A Hf atom (bonded to 12 C) of gaseous bis(cyclopentadienyl)dimethylhafnium (HfCp2Me2) (isolated molecular species) was studied in HSE06 ΔSCF on r2SCAN+rVV10 geometries (remark: its lab check passed, but lacked some of these elements; its calibration, in a metal, may not carry over; less sure for a transition metal in a compound), where its core-level Hf 4f7/2 binding energy (from the vacuum level, calibrated to one measured line) equals 20.78 eV. interstitial Cl in amorphous InGaZnO4 (at a site where it rests at charge -1 as a chloride ion, with Cl bonded to Zn at 2.39 Å, In at 2.70 Å, Zn at 2.71 Å, In at 2.83 Å, Fermi level at the conduction band minimum, against ½Cl2) was studied in HISS (remark: a learned potential made the glass; not checked against measurements; one site in one model; includes a lasting rearrangement of the glass), where its formation energy (charge -1) equals -1.43 eV. The reaction [I]* + HfCp(NMe2)3 → NMe2* + [I]Hf(C5H5)(NMe2)2 (HfCp(NMe2)3 = (cyclopentadienyl)tris(dimethylamido)hafnium) at a full inhibitor layer of iodoethane (bound by EtI → C2H5* + I*; 1.7 per nm²) on amorphous HfO2 with 6.7 OH per nm² (1.19 nm² cell) was studied in optB88-vdW//r2SCAN+rVV10 (remark: not checked against measurements; one patch of a glass that a learned potential made), where its reaction energy (from the separated reactants to the adsorbed products) equals -1.12 eV. thermal ALD of Mo on Mo(110) using Cp2MoH2 followed by N2O (doses: 10 Pa for 2 s then 100 Pa for 10 s, with 5 s purges) was studied in a mean-field microkinetic model on optB88-vdW//rev-vdW-DF2 (worse than guessing on published processes) (remark: this model missed its lab check; the model has no sink for the precursor's carbon, so any that stays limits growth; saturation is unsure, as dense layers rebuild the surface; no growth of Mo, with solid MoO2 favoured; that may be false, as this functional puts deposition too far uphill), where its net Mo growth per cycle (100 °C) equals 0.00 atoms/nm². Within r2SCAN-D4/SMD//B3LYP-D4, the aqueous cleavage of the Si-O bond of Si(OH)3-OAl(OH)2(H2O) (a cluster model of a silicate of Al) by water (helped by H3PO4) (3 further explicit waters, etchant at 1 mol/L, associative path) (remark: this method missed its lab check; includes the metal's uptake of water; the metal may hold too few waters; forms with a further bridge, which can be much lower, were left out) is found to have a Gibbs energy of the reactant complex relative to the separated reactants (25 °C) of -32.6 kJ/mol, a Gibbs energy of the first transition state relative to the separated reactants (Si-O forms, 25 °C) of 34.0 kJ/mol, a Gibbs energy of the first intermediate relative to the separated reactants (adduct, 25 °C) of 31.1 kJ/mol, a Gibbs energy of the second intermediate relative to the separated reactants (adduct, 25 °C) of 38.9 kJ/mol, a Gibbs energy of the third transition state relative to the separated reactants (H transfer, 25 °C) of 36.8 kJ/mol and a Gibbs energy of the third intermediate relative to the separated reactants (adduct, 25 °C) of 39.2 kJ/mol. The etch step (*Si)2(*SiCl)Si• + CH2F2(g) → (*Si)2(*SiCl)SiF + CH2F(g) (the dangling bond taking F from CH2F2) on silicon (100) surface in the 2×1 reconstruction with one chlorine atom at each end of every dimer (simulation cell of 1.18 nm²) was studied in r2SCAN+rVV10 (remark: its k-points omit Γ, so the gap may be too wide), where its calculated gap of the thin slab with its surface states (before the step) equals 1.12 eV, its calculated gap of the thin slab with its surface states (at the transition state) equals 0.20 eV and its calculated gap of the thin slab with its surface states (after the step, with any gaseous product gone) equals 1.50 eV. Within r2SCAN+rVV10, a Cl atom (bonded to Nb, and to Ru of the surface; one of 2 alike) of intact adsorbed NbCl5 on bare Ru(0001) slab (θ = 0.99 nm⁻²) is found to have a bond length Cl-Nb of 2.41 Å, a bond length Cl-Ru (to the surface) of 2.42 Å and a height above the adsorbate-free surface's top heavy atom of 2.5 Å. a 6-layer stack of BN in Ab Bc Ca Ab Bc Ca stacking (sites lettered from the bottom, anions in capitals) was studied in rev-vdW-DF2 with spin-orbit coupling (remark: not checked against measurements), where its mean electrostatic potential at layer 2's atoms minus layer 1's (from the bottom) equals 163.0 mV, its mean electrostatic potential at layer 3's atoms minus layer 2's (from the bottom) equals 143.3 mV, its mean electrostatic potential at layer 4's atoms minus layer 3's (from the bottom) equals 141.8 mV, its mean electrostatic potential at layer 5's atoms minus layer 4's (from the bottom) equals 140.0 mV and its mean electrostatic potential at layer 6's atoms minus layer 5's (from the bottom) equals 107.9 mV. CH3CCH adsorbed on the (100) facet of RuAl with Al as the terminating layer was studied in detailed balance with unit sticking on rev-vdW-DF2 (remark: this method missed its lab check on binding energies; the program warned about an electronic state), where its log10 of the desorption rate constant in s⁻¹ (200 °C) equals -0.1, its log10 of the desorption rate constant in s⁻¹ (300 °C) equals 2.8 and its log10 of the desorption rate constant in s⁻¹ (400 °C) equals 4.9. Within PBE0-D3(BJ)//ωB97X-D3(BJ), the gas-phase dissociative electron attachment e⁻ + Et2S → CH3CH2SCH2 + CH3⁻ (parent molecule: diethyl sulfide) (remark: not checked against measurements) is found to have a thermochemical threshold energy at 0 K of 3.42 eV. the aqueous conversion of [MoO2F(OH)(H2O)2] (distorted octahedral, singlet) to [MoO2F(OH)(H2O)] (trigonal bipyramidal, singlet) (balanced by liquid water) was studied in r2SCAN-D4/SMD//B3LYP-D4 with no outer waters (remark: not checked against measurements), where its standard Gibbs energy change at 25 °C equals 10.7 kJ/mol. Within DD-PBE0 on HSE06 geometries, the C_O-H_i complex in corundum (Al2O3) (charge 0, spin 1/2, about C1 symmetry, nucleus: O with 4 Al at 1.84 to 2.04 Å, 2.59 Å from the atom with the most spin) is found to have an isotropic ¹⁷O hyperfine coupling a of -24.9 MHz, an axial ¹⁷O hyperfine coupling b (A∥ = a + 2b) of -6.79 MHz, a quadrupole coupling eQVzz/h of ¹⁷O of 2.14 MHz and a net spin on the atom (in its Voronoi cell) of 0.040 electrons.